First-principles data

When BeWN2 (P63mc) (element: Be) is calculated with r2SCAN, harmonic, the r2SCAN rms vibrational amplitude of Be per Cartesian direction at 298 K is 0.074 Å.